Computed values

| compound | theory | remark | result |
|---|---|---|---|
| dissociation of adsorbed CH₄ into adsorbed CH₃ and H on Mo/N-terminated β-Mo₂N(001) | harmonic transition-state theory on optB88-vdW//rev-vdW-DF2 | the same calculation in rev-vdW-DF2 missed its lab check on barriers | log10 k_fwd (s⁻¹) at 200 °C 3.9; log10 k_fwd (s⁻¹) at 300 °C 5.2; log10 k_fwd (s⁻¹) at 400 °C 6.1; 300 °C reverse rate constant per site at unit coverages, log10(k/s⁻¹) 5.8; log10 of the reaction probability per incident gas molecule at 300 °C -6.4 |
| AlH₃Cl(a) → AlH₂Cl(a) + H(a) on the Ru(0001) facet | harmonic transition-state theory on RPBE//rev-vdW-DF2 | - | log10 k_fwd (s⁻¹) at 200 °C 13.0; log10 k_fwd (s⁻¹) at 300 °C 13.1; log10 k_fwd (s⁻¹) at 400 °C 13.1; 300 °C reverse rate constant per site at unit coverages, log10(k/s⁻¹) 13.1 |